crystal & space group & system & theory & computed widest gap near the Fermi level [eV] & computed gap between filled and empty levels [eV] & observed \\
\hline
ordered Mg$_{0.4}$Zn$_{0.6}$O & R3m & neutral O vacancy ($\mathrm{V_{O}}$) (site 4 of 5), 30-atom host supercell & PBE & 1.075 & 1.075 & Mg0.4Zn0.6O (alloy, wurtzite, P63mc): optical gap = 4.35 eV (film, 298 K, approximate, excitonic absorption edge, barrier layers, optical transmittance) \\
ordered CdS$_{0.25}$Se$_{0.75}$ & Cm & neutral Cd vacancy ($\mathrm{V_{Cd}}$) (site 1 of 4), 32-atom host supercell & r2SCAN & 1.349 & 0.000 & - \\